First-principles data

crystal  symmetry  theory  result
Cd4SeSPo2  I-4  PET-MAD-S 1.6 (machine-learned potential)  isotropic shear modulus μ (Hill approximation) 13.12 GPa; Hill-averaged Young's modulus 35.72 GPa; Γ-point frequency of the computational cell's topmost phonon branch 244.1 1/cm; ΔH_mix relative to Cd2SPo (I-42d) and Cd2SePo (I-42d) 0.260 meV per atom; isotropic Poisson ratio (VRH) 0.361; aggregate compressional wave velocity V_P 3.092 km s⁻¹
Tl2Ga2S3Te  P3m1  rVV10  isotropic shear modulus μ (Hill approximation) 13.07 GPa; Hill-averaged Young's modulus 34.03 GPa; C11 60.78 GPa; C12 19.23 GPa; C13 15.12 GPa